Calculations on BaIrRhSi2 [I-4m2] with vdW-DF-cx yield a N(E) within ~0.4 eV of EF of 0.314 states/eV per atom.
With r2SCANh, we obtain for SrScAgSe3 [Cmcm] a strong-absorption onset (α = 10 μm⁻¹) of 2.838 eV, a reflectance at 589 nm of 25.39 %, a refractive index n (λ = 589 nm) of 3.028, an imaginary refractive index (589 nm) of 0.098, a refractive index n (λ = 193 nm) of 2.101 and an imaginary refractive index (193 nm) of 1.545.
With PET-MAD-S 1.6 (machine-learned potential), we obtain for Ag4Sn [I4/m] a polycrystalline shear modulus in the Voigt-Reuss-Hill approximation of 15.10 GPa, a VRH Young's modulus of 42.49 GPa, an elastic modulus C11 of 94.60 GPa, an elastic modulus C12 of 66.53 GPa, an elastic modulus C13 of 68.27 GPa and an elastic modulus C33 of 89.72 GPa.
With DFT-PBEsol, we obtain for a (111) slab of Cs2UBr6 (dicesium uranium hexabromide) [Fm-3m] (slab thickness = 19.1 Å) (remark: doubtful) an E_vac − EF of 4.08 eV.
With mBEEF, we obtain for Mg5Zn2O7 [Immm] (remark: doubtful: it includes the strain energy of another functional's geometry) a formation energy from the elements of -2.56 eV/atom.
With SevenNet-l3i5 (machine-learned potential), we obtain for La6As2S [C2/m] (remark: doubtful: it relaxed to a cell whose proportions differ from the given one's by over 8%) a cell volume per atom of 30.9 Å^3/atom.
With DFT-PBEsol, we obtain for SrCaInN [Cmcm] a minimum optical phonon frequency ω_min at the Γ point (imaginary modes negative) of 46.63 cm^-1.
With DFT-r2SCAN, we obtain for the As_{Se} defect (site 2 of 2) in Ca2MgSe3 [Immm] (1 out of 15) a cell length a of 4.112 Å, a cell length b of 5.863 Å, a cell parameter along the c axis of 12.14 Å, an average distance from the dopant site to its 6 nearest neighbors of 2.925 Å and a ΔV/V (per-atom volumes) of 0.398 %.
With DFT-r2SCAN, we obtain for Zr substituting for Nb in NbCoGe [F-43m] (1 in 8) a calculated max. energy gap near EF of 1.230 eV and a calculated HOMO-LUMO gap of 0.000 eV.
Calculations on MoMnFeAl(110) [F-43m] (slab thickness = 6.1 Å) with DFT-PBEsol yield an E_vac − EF of 4.87 eV.
Calculations on the neutral Vac_{V} defect (site 1 of 7) in V13Pd3 [Amm2] (32-site supercell, μ_V at the V-rich limit) with PET-MAD-S 1.6 (machine-learned potential) yield a defect formation enthalpy ΔHf of 2.66 eV.
Calculations on the (110) surface of V3Mo2Rh [P4/mmm] (8.6 Å film) with SG4 yield a N(E) within ~0.2 eV of EF of 1.163 states/eV per atom.
With DFT-PBEsol, we obtain for CoAu2CuSn4(11-20) [P3m1] (slab thickness = 4.1 Å) a calculated bandgap of 0.00 eV.
With OFR2, we obtain for In substituting for Pt in fluorite-type PtSn2 [Fm-3m] (1 in 8) (remark: doubtful) a N(E) within ~0.4 eV of EF of 0.470 states/eV per atom.
Calculations on Ti4C3Ge [P63/mmc] with DFT-r2SCAN yield a cell length a of 3.088 Å and a cell parameter along the c axis of 22.74 Å. Experiment gives it a = 3.1, c = 22.85 Å.
Calculations on the F_{O} defect (next to 1 H and 1 P) in ferroelectric rubidium dihydrogen orthophosphate (1 out of 16) with WC (remark: doubtful) yield a total spin magnetic moment of the cell of 0.407 Bohr magnetons and a maximum local spin moment of 0.006 Bohr magnetons.